{"formula": "single-layer MoS2 with an amorphous Al2O3 overlayer", "case": "S atom (bonded to 3 Mo at 2.35 to 2.36 Å; 3.1 Å from the defect's centre; 1.5 Å into the monolayer MoS2 from the other interface) at an S vacancy (charge 0; 1.6 Å into the monolayer MoS2 from the interface) in a stack", "xc": "HSE06 on HSE06+D3(BJ) geometries", "remark": "one small model of the interface", "ground-state intrinsic atomic orbital (IAO) charge on the sulfur atom [e]": -0.16}